Simulation summary

With r²SCAN+rVV10, we obtain for RbSi2O3(AsO4) [P42/m] a formation energy per atom of -2.36 eV atom⁻¹.

With DFT (PBEsol), we obtain for Pt6SnBi [Cmcm] a formation energy per atom of -0.20 eV atom⁻¹.

With r2SCAN meta-GGA, we obtain for Zr9S2 [I41/amd] a formation energy per atom of -0.69 eV atom⁻¹.

With r2SCAN meta-GGA, we obtain for Ag16Cu8SbO4(PO4)7 [P1] a formation energy per atom of -1.17 eV atom⁻¹.

With r2SCAN meta-GGA, we obtain for Ir28Zn28B [P3] (spin polarisation off) a formation energy per atom of -0.20 eV atom⁻¹.

With HSE06 hybrid DFT, we obtain for BiMn3(IO3)(SeO3)7 [P1] a formation energy per atom of -0.90 eV atom⁻¹.

Calculations on LaSc(BO3)2 [P-1] with r2SCAN meta-GGA yield a formation energy per atom of -3.30 eV atom⁻¹.

Calculations on Li3N [P63/m] with r2SCAN meta-GGA yield a formation energy per atom of -0.41 eV atom⁻¹. When Li3N (P6/mmm) is measured, the formation enthalpy is -164.6 kJ/mol (298 K).

With r2SCAN meta-GGA, we obtain for Pd2CuAg [P63/mmc] a formation energy per atom of -0.07 eV atom⁻¹.

Calculations on YTiSb [P4/nmm] with r²SCAN+rVV10 yield a formation energy per atom of -0.90 eV atom⁻¹.

Calculations on NiCu8Sn3 [Cmcm] with r2SCAN meta-GGA yield a formation energy per atom of 0.01 eV atom⁻¹.

With r2SCAN meta-GGA, we obtain for ordered AlSe0.5S0.5 [R3m] a formation energy per atom of -0.92 eV atom⁻¹.